Simulation summary

Within r2SCAN, CuAu4Al3 (I4/mmm) is found to have a states at the Fermi level of 0.22 per eV per atom.
Within r2SCAN, monoclinic Cu3Nb2O12Ti2 (C2/m, no. 12) is found to have an elastic constant (C11) of 362 GPa, an elastic constant (C12) of 117 GPa, an elastic constant (C13) of 192 GPa, an elastic constant (C22) of 441 GPa, an elastic constant (C23) of 132 GPa and an elastic constant (C33) of 375 GPa.